Simulation summary

Pm-3m KMgF3(100) on Pnma CaSnO3(010) by r2SCAN+rVV10 with HSE06 band edges → band offset VBM(film) − VBM(substrate) -3.14 eV, band offset CBM(film) − CBM(substrate) 2.45 eV